First-principles data

Formula & System & Functional & Length of the Si–H bond formed in the reaction, in the product geometry [Å] \\
\hline
dimer-reconstructed Si(100)-(2×1) surface with each dimer atom capped by one Br & etch step (*Si)2(*SiBr)SiBr + H(g) → Si-H-Si, with the radical bridging the two atoms whose bond has parted (H• breaking the Si-Si back bond), lateral cell area of 1.18 nm² & r²SCAN+rVV10 & 1.58 \\